Simulation summary

HSE06, as a correction to r2SCAN run on Gd₂MgHfO₆ (Ibca), (111) surface plane finished: electron affinity (EA) from the HSE06 hybrid functional = 1.63 eV, ionization potential from the HSE06 hybrid functional = 6.73 eV
HSE06, as a correction to r2SCAN run on Ca₂ErTaO₆ (P2₁/c), (001) surface plane (remark: from the mean of two faces 1.2 eV apart; about 1.1 eV more on a face of like energy; 4f levels left out) finished: electron affinity (EA) from the HSE06 hybrid functional = 0.67 eV, ionization potential from the HSE06 hybrid functional = 6.41 eV
HSE06, as a correction to r2SCAN run on pyrochlore Gd₂Hf₂O₇, (211) surface plane (remark: a learned potential puts a cut that couldn't be used 0.49 J/m² lower) finished: electron affinity (EA) from the HSE06 hybrid functional = 1.62 eV, ionization potential from the HSE06 hybrid functional = 6.63 eV
HSE06, as a correction to r2SCAN+rVV10 run on TlErZnS₃ (R3m), (11-20) surface plane (remark: 4f levels left out) finished: electron affinity (EA) from the HSE06 hybrid functional = 3.03 eV
HSE06, as a correction to r2SCAN run on GaNbO₄ (C2/m), (001) surface plane finished: electron affinity (EA) from the HSE06 hybrid functional = 3.00 eV, ionization potential from the HSE06 hybrid functional = 8.21 eV
HSE06, as a correction to r2SCAN+U run on GaMoO3 (C2/c), (22-1) surface (remark: about 1.3 eV less on a face of like energy) finished: electron affinity (EA) from the HSE06 hybrid functional = 3.21 eV, ionization potential from the HSE06 hybrid functional = 5.62 eV